a free-standing (001) film of 6 cation layers cut from polar orthorhombic (Pca21) Hf0.5Zr0.5O2, polar axis c, Hf and Zr in alternate planes, at +1.5% biaxial strain, with 1 × (OH⁻ added on the positive face and H⁺ added on the negative face) per 27 Å² cell; r²SCAN on r²SCAN+rVV10 geometries (remark: not checked against measurements); γ_surf (mean of both faces, relative to the equally strained crystal and free H2O at 0 K) 1.26 J/m^2; energy relative to the bulk monoclinic (P21/c) phase without strain and free H2O at 0 K 427.9 meV per cation; parent-crystal energy at the film's strain, referenced to the bulk monoclinic P21/c phase at zero strain 70.0 meV per cation
unsupported (011) nanosheet comprising 8 cationic layers of m-HfO2 (P21/c), O → 2 Cl substitution, 1 per 37 Å² on each side; LDA on r²SCAN+rVV10 geometries (remark: not checked against measurements); γ_surf (mean of both faces, relative to the crystal and free HCl and H2O at 0 K) 0.63 J/m^2; excess energy over the bulk monoclinic (P21/c) polymorph and free HCl and H2O molecules at 0 K 183.1 meV per cation; energy of the exchange reaction between the bare film and HCl, evolving H2O, per O replaced by 2 Cl (negative if exothermic) -2.798 eV; absolute electrostatic potential energy difference between the vacuum regions on either side of the slab 0.00 eV
a free-standing (111) film of 5 cation layers cut from monoclinic (P21/c) ZrO2, with 3 NH3 taken up on each face per 49 Å² cell; PBEsol on r²SCAN+rVV10 geometries (remark: not checked against measurements); γ_surf (mean of both faces, relative to the crystal and free NH3 at 0 K) 0.32 J/m^2; relative energy ΔE taking the bulk m-phase (P21/c) and isolated NH3 at 0 K as zero 97.1 meV per cation; [E(slab + n NH3) − E(bare slab) − n E(NH3)]/n -0.995 eV